First-principles data

* beta-trisilicon tetranitride, Ge_Si-Ge_Si associate, q = -2: r2SCAN meta-GGA Bader charge of N (one atom 3.2 Å from the defect's centre) -2.33 e, Bader charge of Si (mean over 3 atoms 3.5 Å from the defect's centre) 3.10 e, Bader charge of N (one atom 3.6 Å from the defect's centre) -2.13 e, Bader charge of Si (one atom 3.6 Å from the defect's centre) 3.09 e, Bader charge of Si (one atom 3.8 Å from the defect's centre) 3.11 e
* clean Ir(100) surface, recoil ejection of Ir from the surface, Ir given momentum along the outward surface normal, 8 Ir-Ir bonds to the rest of the surface, no atom above it, 1.18 nm² cell, 0 K: r2SCAN molecular dynamics (remark: this method missed its lab check on differences between elements' cohesive energies; from the kinematics of one elastic head-on hit from behind, so not a sputtering threshold) minimum He ion energy to give the threshold recoil 107 eV, minimum Ne ion energy to give the threshold recoil 24.9 eV, minimum Ar ion energy to give the threshold recoil 15.0 eV, minimum Kr ion energy to give the threshold recoil 10.1 eV, minimum Xe ion energy to give the threshold recoil 8.88 eV, minimum electron energy to give the threshold recoil 503 keV